First-principles data

NaLi2MoF6 (space group R3)
functional: DFT-r2SCAN
formation energy: -2.91 eV per atom

antifluorite Li6CoO4
functional: DFT-r2SCAN
formation energy: -1.84 eV per atom

Co3BO6 (space group P21), treated as non-magnetic
functional: r2SCAN+U
formation energy: -1.49 eV per atom

Na5FeS4 (space group I-42m)
functional: DFT-r2SCAN
formation energy: -0.99 eV per atom

LiAl(CN2)2 (space group C2/m)
functional: DFT-r2SCAN
formation energy: -0.62 eV per atom

NaSc(CO3)2 (space group P-4m2)
functional: DFT-r2SCAN
formation energy: -2.18 eV per atom

CaBe2(BO3)2 (space group P-1)
functional: DFT-r2SCAN
formation energy: -2.91 eV per atom

TaTe5 (space group Cmcm)
functional: DFT-PBE
formation energy: -0.17 eV per atom

BaB2Se4 (space group P4/nbm)
functional: DFT-PBE
formation energy: -0.72 eV per atom

La2Ni3As4 (space group P-4m2)
functional: DFT-r2SCAN
formation energy: -0.96 eV per atom

Cs2ThI3Cl3 (space group R3m)
functional: DFT-r2SCAN
formation energy: -2.06 eV per atom

β-sodium gallate
functional: DFT-PBE
formation energy: -1.85 eV per atom

Li2MgPb5 (space group C2/m)
functional: DFT-r2SCAN
formation energy: -0.13 eV per atom

beta-titanium trichloride
functional: r2SCAN+U+rVV10
formation energy: -1.87 eV per atom
experiment: TiCl3 (phase not stated): formation enthalpy = -172.3 kcal/mol (298 K, reduction equilibria)

KTiCl3 (space group C2/m)
functional: r2SCAN+U+rVV10
formation energy: -2.04 eV per atom

CsPb2FeO6 (space group Pm)
functional: r2SCAN+U
formation energy: -1.31 eV per atom

wurtzite magnesium sulfide
functional: r2SCAN+rVV10
formation energy: -1.65 eV per atom
experiment: MgS (rock-salt, Fm-3m): formation enthalpy = -351 kJ/mol (298 K)

Li2Hg3Cd6S9 (space group P1)
functional: DFT-r2SCAN
formation energy: -0.73 eV per atom

Fe3Br2Cl4 (space group P31m)
functional: r2SCAN+rVV10
formation energy: -0.99 eV per atom

LiCuVF7 (space group C2)
functional: r2SCAN+U
formation energy: -2.69 eV per atom

TeSeO4 (space group P21)
functional: r2SCAN+rVV10
formation energy: -0.93 eV per atom

ScBeAl2 (space group Cmcm)
functional: DFT-r2SCAN
formation energy: -0.30 eV per atom

GdPb3 (space group Pm-3m)
functional: DFT-r2SCAN
formation energy: -0.38 eV per atom
experiment: formation enthalpy = -42.88 kcal/mol (AuCu3 type, 298 K, DTA)

K2TaBr6 (space group P21/c)
functional: r2SCAN+rVV10
formation energy: -1.47 eV per atom